First-principles data

Q: What does r2SCAN meta-GGA give for SrVCoAs2 (space group I-4m2)?
A: The atomic volume is 20.0 A^3/atom.

Task: estimate the r2SCAN meta-GGA result for Fe₄TaTi (space group #216).
Answer: Vzz(Ti) 0.00 ×10²¹ V/m², Vzz(Ta) 0.00 ×10²¹ V/m², Vzz(Fe) -5.16 ×10²¹ V/m² and quadrupole asymmetry parameter for iron 0.00

Task: estimate the r2SCAN meta-GGA result for CoGe₄ (space group #152).
Answer: lightness in the CIE L*a*b* color space 83, colour parameter a* 0.00, colour coordinate b* 0.00 and metric chroma C*ab 0.00

Q: What does r2SCAN+U give for Ba5Y8Co4O21 (space group I4/m)?
A: The m* of holes parallel to the (001) plane is 15 m0 and the hole mass parallel to the c-axis is 1.6 m0.

Q: What does r2SCAN meta-GGA give for MnPtCu2 (space group I4/mmm)?
A: The modulus of rigidity (G) is 64.1 GPa, the tensile modulus is 170 GPa, the Poisson coefficient is 0.33, the density is 11.8 g cm⁻³, the inverse volume compressibility is 167 GPa and the universal anisotropy index A^U is 1.0.

Task: estimate the r2SCAN+rVV10 result for PdSeICl (space group #2).
Answer: shortest Pd–Se distance 2.40 angstrom, shortest Pd–Cl distance 2.42 angstrom and shortest Se–I distance 2.57 angstrom

Task: estimate the r2SCAN meta-GGA result for SnZn₂Ni₈ (space group #12).
Answer: atomic volume 11.6 A^3/atom

Task: estimate the r2SCAN meta-GGA result for Ga₄SrRaO₈ (space group #44).
Answer: theoretical smallest direct band-gap energy Eg,dir 3.77 eV and theoretical energy gap including spin-orbit interaction 3.75 eV

Q: What does r2SCAN+rVV10 give for Cu(CO)(HSO₄) (space group #14)?
A: The mean Cu Bader volume is 14.3 Å^3, the mean H Bader volume is 1.4 Å^3, the mean C Bader volume is 11.7 Å^3, the mean S Bader volume is 3.5 Å^3 and the mean O Bader volume is 16.2 Å^3.

Q: What does r2SCAN with spin–orbit coupling give for CdGa2Br2Cl2 (space group C2/m)?
A: The energy separation of the spin-split valence bands is 0.00 meV, the spin-splitting parameter α of the valence band is 0.00 eV Å, the spin-splitting energy ΔE (CB) is 0.00 meV and the CB spin-splitting coefficient α is 0.00 eV Å.

Task: estimate the r2SCAN shifted to the HSE06 gap result for Ca₂NaSbO (space group #123).
Answer: refractive index for 589 nm light polarised normal to the c axis 2.83 and refractive index n in the crystallographic c direction at λ = 589 nm 3.00

Q: What does HSE06 hybrid DFT give for Tc₂TlLiO₈ (space group #12)?
A: The theoretical smallest direct band-gap energy Eg,dir is 4.03 eV, the theoretical energy gap including spin-orbit interaction is 3.74 eV and the theoretical lowest direct bandgap including spin-orbit interaction is 4.01 eV.